Relaxed structures from a DFT study of interstitial H near the interface of Hf0.5Zr0.5O2/SiO2 on Si(001)

They can include metastable forms and reference structures, such as a clean host or a free molecule. Learned potentials proposed many of the starting structures, and made any amorphous part.

A periodic cell (H5Hf17O130Si122Zr16, charge -1), relaxed in r2SCAN:
290
Lattice="10.8885 0 0 0 10.8885 0 1.0861 -0.355 38.0228" pbc="T T T"
O 2.865 2.742 0.163
O 8.328 8.126 0.225
Si 4.044 3.869 0.289
Si 9.475 9.28 0.271
Si 1.603 1.741 0.416
Si 2.02 7.057 0.38
Si 4.121 9.4 0.428
Si 7.216 6.976 0.506
Si 7.523 1.808 0.569
Si 9.195 3.588 0.608
Si 0.256 8.155 1.546
Si 2.839 0.064 1.619
Si 8.496 0.032 1.72
Si 5.687 2.793 1.655
Si 3.041 5.473 1.729
Si 8.324 5.391 1.807
Si 5.647 8.202 1.752
Si 0.113 2.771 1.857
Si 4.284 1.389 2.98
Si 9.8 6.804 3.005
Si 1.543 9.539 3.003
Si 1.572 4.166 3.075
Si 4.354 6.813 3.137
Si 7.047 9.583 3.053
Si 9.795 1.305 3.201
Si 6.938 4.111 3.166
Si 5.64 0.035 4.389
Si 2.939 2.747 4.381
Si 8.359 2.714 4.448
Si 0.226 5.497 4.447
Si 2.922 8.198 4.393
Si 8.416 8.175 4.375
Si 5.656 5.475 4.541
Si 0.268 10.844 4.498
Si 1.617 1.379 5.795
Si 6.99 1.37 5.79
Si 4.26 4.089 5.809
Si 9.743 4.099 5.783
Si 7.069 6.844 5.812
Si 1.579 6.853 5.79
Si 9.746 9.506 5.803
Si 4.295 9.551 5.771
Si 8.371 0.003 7.121
Si 0.222 2.734 7.139
Si 5.644 2.736 7.146
Si 2.919 5.479 7.142
Si 5.67 8.197 7.145
Si 2.959 0.024 7.167
Si 8.401 5.456 7.171
Si 0.214 8.165 7.171
Si 4.322 1.384 8.534
Si 9.724 1.367 8.486
Si 1.569 4.122 8.499
Si 7.005 4.089 8.506
Si 4.303 6.816 8.502
Si 9.752 6.813 8.546
Si 1.578 9.534 8.508
Si 7.036 9.553 8.512
Si 11.062 -0.017 9.839
Si 2.96 2.79 9.844
Si 5.701 0.028 9.878
Si 8.351 2.713 9.86
Si 11.104 5.447 9.894
Si 5.655 5.451 9.872
Si 2.957 8.186 9.867
Si 8.374 8.182 9.886
Si 1.566 1.387 11.082
Si 9.685 4.091 11.206
Si 1.59 6.824 11.229
Si 6.997 6.821 11.235
Si 4.362 9.538 11.211
Si 7.032 1.363 11.299
Si 4.322 4.108 11.283
Si 9.71 9.541 11.279
Si 2.976 0.094 12.408
Si 11.056 2.656 12.44
Si 2.969 5.516 12.616
Si 8.346 5.469 12.591
Si 5.687 8.181 12.648
Si 11.112 8.175 12.591
Si 8.331 -0.037 12.71
Si 5.681 2.732 12.671
Si 1.522 4.044 13.712
Si 1.678 9.611 13.745
Si 4.282 1.317 13.948
Si 9.785 1.327 13.943
Si 7.017 4.127 14.041
Si 9.737 6.823 13.957
Si 4.263 6.91 14.064
Si 7.004 9.483 14.175
Si 2.616 2.526 15.071
Si 10.941 5.183 15.091
Si 0.563 0.18 15.168
Si 8.724 2.971 15.207
Si 3.282 8.766 15.22
Si 5.853 5.757 15.344
Si 5.092 10.401 15.256
Si 8.243 7.852 15.492
O 1.568 1.39 15.614
O 9.847 4.082 15.69
O 7.061 6.766 15.778
H 0.851 5.804 16.17
O 3.026 3.373 16.392
O 8.148 2.203 16.524
O 11.198 10.226 16.553
H 5.364 -0.058 16.657
O 2.48 8.619 16.669
O 5.128 5.391 16.751
O 8.902 8.112 16.977
Si 1.284 9.337 17.528
Si 2.563 3.395 17.947
Si 7.838 2.699 18.04
O 6.447 3.525 17.954
O 9.999 5.914 17.978
O 1.037 3.981 18.074
Si 5.296 4.643 18.172
Si 9.779 7.506 18.222
O 11.23 8.225 18.216
O 2.658 1.891 18.502
O 9.202 3.469 18.513
O 3.794 4.21 18.642
Si 10.472 4.502 18.651
O 1.981 10.25 18.658
O 7.467 1.445 18.957
O 5.902 5.575 19.341
Si 2.084 0.754 19.482
O 9.034 7.757 19.656
O 0.586 1.255 19.87
O 6.638 10.047 20.015
O 10.7 4.77 20.215
Si 7.553 0.49 20.254
O 9.16 0.214 20.416
O 3.001 0.586 20.792
Si 6.315 5.215 20.873
Si 10.41 1.012 21.041
O 7.771 4.555 21.106
Si 9.195 8.027 21.263
Hf 5.9 8.849 21.405
O 5.227 4.144 21.474
O 4.073 8.147 21.453
O 7.127 1.186 21.634
O 6.323 6.678 21.576
O 10.368 8.994 21.629
O 3.168 5.693 21.739
O 10.009 2.402 21.849
Zr 9.672 4.473 21.828
O 9.35 6.61 22.104
O 7.839 8.58 22.052
O 1.574 7.705 22.191
O 11.11 0.34 22.344
O 2.8 3.072 22.256
Si 3.835 4.318 22.257
Si 3.074 7.213 22.322
O 5.218 10.383 22.604
Hf 3.365 0.89 22.7
O 11.246 4.719 23.165
Zr 0.753 9.241 23.155
O 2.635 9.988 23.338
Zr 7.576 6.693 23.378
Hf 6.626 0.922 23.538
O 4.939 2.002 23.548
O 1.768 1.647 23.929
Hf 10.368 1.569 23.928
O 3.833 4.547 23.924
O 6.413 5.07 23.855
O 8.413 2.04 23.999
O 8.822 4.9 23.962
O 3.487 7.229 23.954
O 5.941 7.71 24.125
Hf 1.832 3.849 24.23
Zr 4.622 9.348 24.508
Zr 10.403 6.06 24.736
O 11.47 7.868 24.719
O 10.614 -0.188 24.777
H 1.877 1.209 24.798
O 8.754 7.494 24.825
O 6.544 10.219 24.79
Hf 4.987 5.997 25.002
O 3.791 0.394 25.13
Zr 7.463 3.679 25.076
O 11.019 2.985 25.254
O 1.386 5.475 25.418
O 6.554 1.764 25.538
Zr 4.508 2.294 25.721
O 2.658 3.077 25.976
O 5.565 4.1 26.009
Hf 2.037 7.308 26.138
O 3.514 8.679 26.088
O 6.71 6.321 26.336
O 9.862 6.033 26.638
O 3.713 6.063 26.561
O 8.633 9.761 26.61
Zr 6.649 -0.219 26.796
O 1.544 0.785 26.838
Hf 8.322 7.66 26.838
Hf 10.501 10.448 26.837
O 8 3.784 26.962
O 1.21 9.12 27.002
Zr 3.154 10.441 27.041
O 9.986 1.488 27.154
Hf 0.947 2.688 27.244
O 4.749 1.093 27.417
O 6.609 8.745 27.643
Zr 6.505 5.002 27.929
O 1.788 6.808 28.139
O 9.944 7.929 28.145
O 7.299 1.167 28.249
O 10.406 3.933 28.259
Hf 8.864 2.521 28.444
O 2.26 3.75 28.419
O 4.899 3.783 28.558
Zr 3.367 5.472 28.566
O 8.053 6.181 28.597
Hf 9.99 5.878 28.808
O 5.198 6.463 28.908
O 2.758 9.694 29.008
O 10.589 10.36 28.953
Zr 11.678 8.543 29.082
Zr 5.622 1.958 29.205
O 0.949 1.852 29.419
O 7.296 3.504 29.47
Hf 5.833 8.347 29.453
O 5.408 10.441 29.607
O 3.773 1.505 29.992
O 11.041 6.952 30.248
Hf 2.375 2.95 30.295
O 9.265 1.911 30.352
O 2.906 5.108 30.471
O 7.417 8.188 30.494
Hf 3.66 10.367 30.598
Zr 10.879 0.509 30.671
O 9.548 4.687 30.822
O 4.484 8.505 31.014
O 11.752 9.386 31.014
O 5.846 2.552 31.329
Zr 7.914 3.274 31.471
O 1.985 0.883 31.688
O 1.047 3.684 31.725
Si 10.581 4.512 32.037
Si 7.715 8.433 32.055
O 3.495 3.374 32.182
O 7.096 4.99 32.174
Hf 11.156 7.871 32.235
O 2.405 7.235 32.345
O 9.878 0.15 32.406
O 9.17 7.885 32.37
O 7.457 9.992 32.389
Si 4.846 2.618 32.605
Zr 2.512 5.194 32.552
O 7.789 1.744 32.741
O 11.232 5.815 32.728
O 3.23 9.858 32.787
O 6.511 7.636 32.9
Si 8.395 0.282 33.018
O 4.295 1.133 33.005
Hf 4.072 7.974 33.036
Si 2.775 0.497 33.073
O 4.746 5.971 33.061
O 9.777 3.606 33.163
Si 6.392 5.979 33.202
O 5.448 3.346 33.944
O 11.227 8.727 34.04
O 1.951 0.8 34.4
O 2.442 5.232 34.529
O 8.237 0.084 34.644
O 7.202 5.854 34.619
Si 9.995 3.455 34.811
O 3.426 7.654 34.918
O 11.519 2.898 35.17
O 8.806 2.525 35.36
O 3.494 2.57 35.438
O 9.654 4.924 35.386
O 9.279 7.481 35.365
Si 1.968 1.973 35.525
Si 5.119 2.831 35.465
Si 2.461 6.491 35.539
Si 10.776 8.156 35.463
O 6.204 1.607 35.638
Si 8.505 6.073 35.571
Si 7.814 1.268 35.651
O 11.844 7.008 35.87
O 5.443 3.839 36.714
O 10.815 9.25 36.704
O 1.878 1.282 36.996
O 2.901 5.908 37.001
O 7.885 6.003 37.078
O 8.164 0.8 37.154
H 5.858 9.616 37.242
H 10.775 3.663 37.308
O 4.122 7.911 37.983

A periodic cell (H5Hf17O130Si122Zr16, charge -1), relaxed in r2SCAN:
290
Lattice="10.8885 0 0 0 10.8885 0 1.0861 -0.355 38.0228" pbc="T T T"
O 2.868 2.745 0.164
O 8.329 8.13 0.215
Si 4.047 3.871 0.29
Si 9.477 9.281 0.259
Si 1.604 1.744 0.411
Si 2.024 7.063 0.368
Si 4.123 9.408 0.425
Si 7.214 6.982 0.494
Si 7.524 1.811 0.57
Si 9.195 3.593 0.606
Si 0.258 8.158 1.538
Si 2.84 0.068 1.617
Si 8.5 0.033 1.715
Si 5.688 2.795 1.657
Si 3.041 5.478 1.722
Si 5.648 8.206 1.747
Si 8.321 5.397 1.8
Si 0.114 2.774 1.852
Si 4.285 1.392 2.98
Si 9.799 6.807 2.998
Si 1.543 9.541 2.998
Si 7.049 9.586 3.049
Si 1.573 4.17 3.07
Si 4.354 6.817 3.132
Si 9.797 1.307 3.196
Si 6.94 4.116 3.163
Si 5.641 0.037 4.387
Si 8.361 2.717 4.445
Si 2.939 2.751 4.38
Si 0.225 5.5 4.442
Si 2.923 8.201 4.39
Si 8.417 8.177 4.372
Si 0.269 -0.042 4.495
Si 5.656 5.478 4.539
Si 1.617 1.382 5.793
Si 6.991 1.373 5.788
Si 4.261 4.092 5.808
Si 9.744 4.102 5.781
Si 7.069 6.847 5.809
Si 1.578 6.855 5.787
Si 9.746 9.509 5.801
Si 4.296 9.553 5.769
Si 8.371 0.006 7.121
Si 0.223 2.736 7.138
Si 5.645 2.738 7.146
Si 2.919 5.481 7.142
Si 5.671 8.2 7.144
Si 2.96 0.027 7.166
Si 8.401 5.458 7.17
Si 0.215 8.168 7.17
Si 4.322 1.387 8.534
Si 9.724 1.369 8.486
Si 1.569 4.123 8.5
Si 7.006 4.091 8.507
Si 4.303 6.817 8.502
Si 9.753 6.816 8.546
Si 1.578 9.537 8.509
Si 7.036 9.555 8.512
Si 11.063 -0.014 9.842
Si 2.96 2.791 9.847
Si 5.701 0.03 9.88
Si 8.352 2.714 9.864
Si 11.104 5.448 9.896
Si 5.655 5.452 9.875
Si 2.957 8.187 9.869
Si 8.374 8.184 9.888
Si 1.567 1.389 11.087
Si 9.687 4.091 11.21
Si 1.591 6.825 11.231
Si 6.997 6.823 11.237
Si 4.361 9.54 11.214
Si 7.031 1.364 11.302
Si 4.322 4.109 11.286
Si 9.71 9.543 11.281
Si 2.975 0.095 12.415
Si 11.06 2.659 12.449
Si 2.968 5.517 12.621
Si 8.345 5.47 12.594
Si 11.113 8.177 12.593
Si 8.331 -0.035 12.714
Si 5.68 2.733 12.675
Si 5.685 8.182 12.651
Si 1.528 4.045 13.725
Si 1.675 9.612 13.751
Si 9.784 1.328 13.948
Si 4.281 1.317 13.954
Si 7.014 4.129 14.045
Si 9.737 6.823 13.957
Si 4.261 6.913 14.069
Si 7.003 9.485 14.178
Si 2.619 2.523 15.087
Si 10.943 5.187 15.097
Si 0.559 0.178 15.177
Si 8.723 2.974 15.21
Si 3.278 8.766 15.23
Si 5.092 10.401 15.263
Si 5.849 5.759 15.351
Si 8.243 7.852 15.492
O 1.567 1.388 15.618
O 9.846 4.085 15.686
O 7.061 6.767 15.776
H 0.851 5.812 16.174
O 3.034 3.353 16.415
O 8.146 2.208 16.524
O 11.196 10.225 16.56
H 5.366 -0.056 16.662
O 2.474 8.618 16.675
O 5.122 5.4 16.757
O 8.906 8.111 16.971
Si 1.282 9.34 17.541
O 6.451 3.539 17.948
Si 7.838 2.707 18.042
Si 2.565 3.389 17.971
O 10.005 5.914 17.976
O 1.04 3.982 18.076
Si 5.297 4.651 18.18
Si 9.774 7.504 18.225
O 11.223 8.23 18.227
O 2.655 1.894 18.547
O 9.205 3.472 18.509
O 3.797 4.214 18.652
Si 10.476 4.504 18.658
O 1.986 10.253 18.663
O 7.459 1.452 18.951
O 5.903 5.582 19.347
Si 2.059 0.749 19.51
O 9.007 7.747 19.646
O 11.432 1.234 19.849
O 6.616 10.06 20.013
O 10.705 4.773 20.218
Si 7.526 0.502 20.254
O 9.126 0.205 20.428
O 2.923 0.579 20.85
Si 6.335 5.216 20.874
Si 10.384 0.999 21.039
O 7.785 4.543 21.085
Si 9.186 8.014 21.254
Hf 5.914 8.855 21.419
O 5.255 4.152 21.492
O 4.09 8.16 21.523
O 7.096 1.215 21.624
O 6.343 6.674 21.587
O 10.383 8.96 21.587
O 10.017 2.397 21.841
Zr 9.677 4.465 21.833
O 3.225 5.722 21.826
O 9.325 6.597 22.09
O 7.851 8.588 22.065
O 2.805 3.131 22.214
O 1.591 7.713 22.177
O 11.08 0.299 22.33
Si 3.873 4.325 22.287
Si 3.084 7.239 22.381
O 5.279 10.318 22.658
Hf 3.177 0.962 22.773
Zr 0.738 9.223 23.141
O 11.244 4.745 23.175
Zr 7.576 6.689 23.39
O 2.613 9.986 23.4
Hf 6.607 0.911 23.522
O 4.875 1.964 23.505
O 1.645 1.767 23.843
Hf 10.442 1.569 23.927
O 6.42 5.052 23.88
O 8.437 2.047 23.996
O 3.858 4.49 23.975
O 8.827 4.899 23.959
O 3.443 7.262 24.04
Hf 1.808 3.82 24.21
O 5.921 7.695 24.156
Zr 4.603 9.379 24.555
O 11.463 7.819 24.664
O 10.622 -0.197 24.789
Zr 10.406 6.025 24.779
O 8.759 7.477 24.834
O 6.54 10.227 24.824
Hf 4.995 5.992 25.028
Zr 7.504 3.661 25.07
O 3.811 0.395 25.197
O 10.979 3.044 25.311
O 6.538 1.793 25.473
O 1.378 5.475 25.471
Zr 4.49 2.372 25.599
H 1.866 0.847 25.818
O 2.634 3.071 25.998
O 5.574 4.098 26.055
Hf 2.036 7.346 26.106
O 3.542 8.729 26.23
O 6.709 6.297 26.347
O 3.719 6.073 26.575
O 8.62 9.73 26.595
O 9.816 6.013 26.687
Zr 6.652 -0.203 26.808
O 1.652 0.737 26.769
Hf 8.301 7.632 26.835
Hf 10.451 10.402 26.81
O 7.99 3.736 26.987
O 0.975 8.971 26.96
O 10.041 1.476 27.186
Hf 0.917 2.741 27.245
Zr 3.547 10.474 27.247
O 4.814 1.307 27.376
O 6.623 8.699 27.589
Zr 6.486 4.982 27.925
O 1.77 6.816 28.133
O 10.398 3.909 28.285
O 9.798 7.875 28.258
O 7.282 1.121 28.351
Hf 8.856 2.482 28.441
O 2.242 3.747 28.44
Zr 3.301 5.489 28.549
O 4.867 3.822 28.627
O 7.974 6.139 28.659
Hf 9.915 5.85 28.859
O 5.146 6.441 28.909
Zr 11.578 8.504 29.046
O 2.464 9.729 28.967
O 4.946 10.183 28.999
O 10.493 10.342 28.957
Zr 5.61 2.06 29.188
Hf 5.776 8.286 29.35
O 1.008 1.79 29.381
O 7.294 3.496 29.477
O 3.827 1.419 30.015
Hf 2.4 2.915 30.298
O 11.036 6.905 30.262
O 9.291 1.927 30.358
O 7.359 8.332 30.433
O 2.917 5.089 30.475
Hf 3.436 10.288 30.527
Zr 10.86 0.491 30.638
O 9.54 4.683 30.839
O 4.498 8.61 30.99
O 0.889 9.375 31.009
O 5.854 2.538 31.345
Zr 7.917 3.273 31.479
O 1.998 0.879 31.67
O 1.051 3.666 31.688
Si 10.597 4.499 32.034
Si 7.692 8.477 31.994
O 3.501 3.352 32.181
O 7.099 4.991 32.165
Hf 11.144 7.858 32.212
O 2.424 7.238 32.309
O 9.152 7.912 32.286
O 9.877 0.136 32.389
O 7.437 10.02 32.404
Zr 2.534 5.194 32.53
Si 4.853 2.604 32.622
O 11.251 5.801 32.726
O 7.81 1.755 32.757
O 6.504 7.646 32.837
O 3.188 9.854 32.783
Si 8.407 0.286 33.025
O 4.748 5.983 33.034
Hf 4.074 7.992 33.017
Si 2.786 0.503 33.069
O 4.303 1.133 33.06
O 9.797 3.599 33.166
Si 6.394 5.997 33.175
O 5.453 3.357 33.948
O 11.213 8.717 34.018
O 1.941 0.826 34.381
O 2.463 5.238 34.513
O 7.197 5.89 34.598
O 8.261 0.09 34.651
Si 10.002 3.463 34.815
O 3.434 7.665 34.896
O 11.526 2.917 35.182
O 8.815 2.534 35.37
O 3.5 2.578 35.446
O 9.644 4.936 35.375
O 9.279 7.489 35.354
Si 10.779 8.156 35.449
Si 1.974 1.983 35.521
Si 5.125 2.835 35.467
Si 2.472 6.497 35.52
O 6.213 1.612 35.635
Si 8.498 6.087 35.557
Si 7.824 1.274 35.653
O 11.852 7.012 35.85
O 5.452 3.841 36.718
O 10.821 9.249 36.692
O 1.884 1.281 36.989
O 2.911 5.921 36.986
O 7.877 6.015 37.065
O 8.165 0.803 37.157
H 5.863 9.626 37.241
H 10.773 3.67 37.306
O 4.125 7.92 37.978

A periodic cell (H5Hf17O130Si122Zr16, net moment 1 μB), relaxed in r2SCAN:
290
Lattice="10.8885 0 0 0 10.8885 0 1.0861 -0.355 38.0228" pbc="T T T"
O 2.858 2.736 0.139
O 8.324 8.121 0.2
Si 4.038 3.861 0.282
Si 9.468 9.276 0.261
Si 1.597 1.737 0.41
Si 2.013 7.056 0.379
Si 4.112 9.395 0.418
Si 7.212 6.973 0.497
Si 7.519 1.807 0.565
Si 9.19 3.587 0.6
Si 0.249 8.155 1.542
Si 2.833 0.06 1.612
Si 5.681 2.789 1.649
Si 8.491 0.028 1.713
Si 3.037 5.469 1.721
Si 5.642 8.2 1.74
Si 0.109 2.771 1.849
Si 8.319 5.391 1.801
Si 4.278 1.386 2.975
Si 9.793 6.803 3
Si 1.537 9.539 2.999
Si 7.041 9.58 3.045
Si 1.567 4.164 3.069
Si 4.35 6.811 3.129
Si 9.79 1.303 3.193
Si 6.933 4.109 3.159
Si 5.635 0.034 4.384
Si 2.935 2.746 4.377
Si 8.355 2.713 4.443
Si 0.222 5.497 4.443
Si 2.919 8.197 4.388
Si 8.41 8.175 4.371
Si 5.652 5.474 4.536
Si 0.263 10.845 4.495
Si 1.612 1.381 5.792
Si 6.986 1.37 5.786
Si 4.256 4.09 5.805
Si 9.739 4.099 5.779
Si 7.064 6.845 5.808
Si 1.575 6.853 5.787
Si 9.74 9.507 5.799
Si 4.291 9.551 5.767
Si 8.366 0.005 7.12
Si 0.219 2.736 7.138
Si 5.64 2.738 7.143
Si 2.916 5.48 7.141
Si 5.667 8.199 7.143
Si 2.956 0.026 7.165
Si 8.398 5.458 7.169
Si 0.21 8.167 7.168
Si 4.318 1.388 8.532
Si 9.72 1.37 8.484
Si 1.566 4.124 8.5
Si 7.002 4.091 8.504
Si 4.299 6.818 8.501
Si 9.748 6.816 8.545
Si 1.574 9.538 8.506
Si 7.032 9.555 8.513
Si 11.059 -0.013 9.84
Si 2.958 2.793 9.848
Si 5.698 0.033 9.879
Si 8.349 2.716 9.86
Si 5.652 5.455 9.872
Si 11.101 5.452 9.896
Si 2.954 8.19 9.866
Si 8.371 8.185 9.89
Si 1.563 1.389 11.086
Si 9.682 4.095 11.207
Si 1.587 6.832 11.23
Si 6.993 6.824 11.239
Si 4.356 9.545 11.211
Si 7.03 1.368 11.3
Si 4.32 4.114 11.286
Si 9.709 9.545 11.282
Si 2.97 0.097 12.416
Si 11.054 2.663 12.444
Si 2.966 5.525 12.617
Si 8.343 5.47 12.596
Si 5.682 8.19 12.647
Si 11.112 8.182 12.597
Si 8.331 -0.029 12.714
Si 5.682 2.739 12.674
Si 1.521 4.052 13.715
Si 1.672 9.618 13.762
Si 4.281 1.323 13.949
Si 9.784 1.334 13.951
Si 9.735 6.826 13.958
Si 7.017 4.128 14.053
Si 4.257 6.924 14.065
Si 7.001 9.492 14.174
Si 2.62 2.536 15.069
Si 10.939 5.189 15.094
Si 0.564 0.196 15.182
Si 8.729 2.975 15.222
Si 3.281 8.778 15.236
Si 5.853 5.774 15.335
Si 5.093 10.411 15.261
Si 8.24 7.86 15.487
O 1.571 1.407 15.627
O 9.849 4.09 15.71
O 7.061 6.775 15.791
H 0.848 5.813 16.174
O 3.038 3.384 16.394
O 8.175 2.202 16.555
O 11.206 10.259 16.583
H 5.367 -0.046 16.662
O 5.113 5.417 16.743
O 2.488 8.648 16.7
O 8.903 8.125 16.977
Si 1.288 9.365 17.55
Si 2.577 3.408 17.944
O 6.462 3.559 17.931
O 10.011 5.936 18
Si 7.848 2.73 18.051
O 1.051 3.992 18.088
Si 5.299 4.662 18.15
Si 9.78 7.529 18.218
O 11.226 8.257 18.245
O 2.682 1.906 18.511
O 9.211 3.494 18.542
O 3.806 4.225 18.647
Si 10.488 4.521 18.655
O 1.978 10.264 18.705
O 7.442 1.518 19.018
O 5.914 5.59 19.324
Si 2.106 0.782 19.499
O 9.016 7.776 19.658
O 0.62 1.312 19.903
O 6.669 10.074 20.011
O 10.725 4.792 20.225
Si 7.567 0.532 20.281
O 9.178 0.271 20.409
O 3.029 0.625 20.816
Si 6.341 5.23 20.846
Si 10.424 1.06 21.048
O 7.794 4.586 21.125
Si 9.187 8.046 21.254
Hf 5.959 8.845 21.368
O 5.24 4.184 21.471
O 6.348 6.711 21.527
O 10.346 9.03 21.619
O 7.151 1.153 21.701
O 3.18 5.73 21.749
Zr 9.71 4.51 21.838
O 4.114 8.216 21.845
O 10.025 2.439 21.884
O 9.342 6.643 22.113
O 7.837 8.619 22.071
O 1.524 7.707 22.193
O 2.837 3.091 22.275
Si 3.858 4.35 22.264
O 11.104 0.365 22.352
Si 2.995 7.193 22.41
O 5.253 10.388 22.586
Hf 3.375 0.974 22.718
O 11.285 4.771 23.189
Zr 0.694 9.272 23.154
O 2.602 9.998 23.288
Zr 7.572 6.668 23.374
Hf 6.609 0.854 23.596
O 4.988 2.004 23.589
Hf 10.367 1.591 23.937
O 1.769 1.667 23.938
O 3.839 4.605 23.916
O 6.437 5.043 23.851
O 8.411 1.996 24.025
O 8.842 4.899 23.975
O 3.331 7.235 24.082
O 5.859 7.649 24.066
Zr 4.423 9.231 24.233
Hf 1.862 3.877 24.274
O 11.474 7.886 24.726
O 10.6 -0.197 24.757
H 1.87 1.233 24.81
Zr 10.416 6.073 24.765
O 8.722 7.493 24.829
O 6.306 10.139 24.885
Hf 5.031 5.956 25.046
O 3.806 0.313 25.072
Zr 7.465 3.641 25.071
O 11.02 3.02 25.255
O 1.394 5.51 25.477
O 6.603 1.683 25.592
Zr 4.516 2.173 25.833
O 2.668 3.079 25.986
O 5.584 4.07 26.015
Hf 2.143 7.362 26.087
O 3.724 8.771 26.121
O 6.704 6.309 26.35
O 9.811 6.029 26.647
O 3.746 6.066 26.567
O 8.645 9.756 26.581
Zr 6.821 -0.217 26.815
O 1.459 0.804 26.78
Hf 8.303 7.615 26.845
Hf 10.535 10.458 26.83
O 1.263 9.142 26.946
O 8.008 3.768 26.957
Zr 3.08 10.534 27.013
O 9.957 1.491 27.132
Hf 0.935 2.728 27.244
O 4.875 0.771 27.451
O 6.538 8.809 27.638
Zr 6.488 4.927 27.938
O 1.872 6.878 28.11
O 9.951 7.933 28.127
O 10.406 3.952 28.249
O 7.359 1.126 28.265
O 2.244 3.79 28.408
Hf 8.893 2.533 28.46
O 4.9 3.648 28.513
Zr 3.358 5.494 28.569
O 8.027 6.183 28.59
Hf 9.959 5.885 28.826
O 5.219 6.41 28.912
O 10.619 10.36 28.922
O 2.766 9.716 28.981
Zr 11.707 8.534 29.063
Zr 5.648 1.861 29.26
O 0.956 1.858 29.377
O 7.299 3.472 29.472
Hf 5.799 8.332 29.473
O 5.457 10.458 29.786
O 3.746 1.485 29.927
O 11.073 6.937 30.212
Hf 2.385 2.955 30.272
O 9.294 1.911 30.354
O 2.933 5.099 30.466
O 7.399 8.173 30.475
Hf 3.639 10.357 30.607
Zr 10.898 0.504 30.662
O 9.542 4.691 30.799
O 4.418 8.448 30.972
O 11.762 9.371 30.988
O 5.842 2.519 31.325
Zr 7.917 3.262 31.488
O 1.984 0.871 31.672
O 1.043 3.675 31.69
Si 10.578 4.504 32.014
Si 7.718 8.405 32.04
O 3.491 3.351 32.161
O 7.081 4.968 32.163
Hf 11.163 7.861 32.231
O 2.393 7.214 32.347
O 9.174 7.84 32.321
O 9.889 0.129 32.379
O 7.479 9.96 32.387
Si 4.837 2.596 32.603
Zr 2.512 5.174 32.558
O 7.795 1.712 32.715
O 11.231 5.802 32.706
O 3.217 9.839 32.772
O 6.502 7.614 32.872
Si 8.409 0.256 33.013
O 4.286 1.108 32.984
Hf 4.062 7.954 33.036
Si 2.764 0.481 33.069
O 9.766 3.597 33.132
O 4.736 5.953 33.053
Si 6.382 5.96 33.197
O 5.443 3.327 33.932
O 11.205 8.725 34.02
O 1.936 0.785 34.388
O 2.437 5.218 34.523
O 8.253 0.074 34.635
O 7.194 5.843 34.606
Si 9.989 3.447 34.793
O 3.416 7.638 34.902
O 11.513 2.889 35.138
O 8.792 2.521 35.325
O 9.265 7.476 35.337
O 3.489 2.552 35.41
O 9.65 4.921 35.352
Si 1.96 1.962 35.516
Si 5.115 2.812 35.46
Si 2.448 6.479 35.537
Si 10.76 8.153 35.452
Si 7.814 1.258 35.643
O 6.202 1.587 35.614
Si 8.499 6.066 35.561
O 11.828 6.999 35.834
O 5.441 3.824 36.7
O 10.81 9.243 36.688
O 1.869 1.278 36.985
O 2.882 5.906 36.997
O 8.169 0.803 37.142
O 7.886 5.992 37.065
H 5.847 9.612 37.23
H 10.759 3.656 37.292
O 4.114 7.906 37.966
